monoclinic Ba4CoCuO6 (#12) was studied in hybrid DFT (HSE06) (remark: doubtful: the cell and its end members may not have kept one structure), where its mixing enthalpy with respect to Immm Ba2CuO3 and Immm Ba2CoO3 equals -59.30 meV per atom.